Compound; Symmetry; System; Method; Remark; Result
Sc2Ni; Fd-3m; r2SCAN structure; LAK + Boltzmann transport with a constant relaxation time; the same calculation in r2SCAN missed its lab check on Hall coefficients for a constant mean free path; ordinary weak-field Hall coefficient at 295 K (negative if electron-like) 9.19 ×10⁻¹⁰ m³/C
rubidium-intercalated graphite (RbC8); -; r²SCAN geometry, a < b < c setting; r²SCAN + Boltzmann transport with a constant mean free path; "this method missed its lab check; so anisotropic that a polycrystal's value can lie far from the mean"; "ordinary weak-field Hall coefficient at 295 K (negative if electron-like) (field along a) -12.9 ×10⁻¹⁰ m³/C; ordinary weak-field Hall coefficient at 295 K (negative if electron-like) (field along b) 0.484 ×10⁻¹⁰ m³/C; ordinary weak-field Hall coefficient at 295 K (negative if electron-like) (field along c) 1.02 ×10⁻¹⁰ m³/C; ordinary weak-field Hall coefficient at 295 K (negative if electron-like) (averaged over directions) -3.79 ×10⁻¹⁰ m³/C"
RbGa7; #166; DFT-r2SCAN optimised crystal structure; r²SCAN + Boltzmann transport with a constant mean free path; "this method missed its lab check; a component's sign depends on the scattering that is assumed; so anisotropic that a polycrystal's value can lie far from the mean"; "ordinary weak-field Hall coefficient at 295 K (negative if electron-like) (field along a) -73.6 ×10⁻¹⁰ m³/C; ordinary weak-field Hall coefficient at 295 K (negative if electron-like) (field along c) -17.3 ×10⁻¹⁰ m³/C; ordinary weak-field Hall coefficient at 295 K (negative if electron-like) (averaged over directions) -54.8 ×10⁻¹⁰ m³/C"
low-temperature covellite (copper monosulfide); -; r²SCAN geometry, a < b < c setting; LAK + Boltzmann transport with a constant relaxation time; "the same calculation in r2SCAN missed its lab check on Hall coefficients for a constant mean free path; so anisotropic that a polycrystal's value can lie far from the mean"; "ordinary weak-field Hall coefficient at 295 K (negative if electron-like) (field along a) 3.48 ×10⁻¹⁰ m³/C; ordinary weak-field Hall coefficient at 295 K (negative if electron-like) (field along b) 4.40 ×10⁻¹⁰ m³/C; ordinary weak-field Hall coefficient at 295 K (negative if electron-like) (field along c) 6.59 ×10⁻¹⁰ m³/C; ordinary weak-field Hall coefficient at 295 K (negative if electron-like) (averaged over directions) 4.82 ×10⁻¹⁰ m³/C"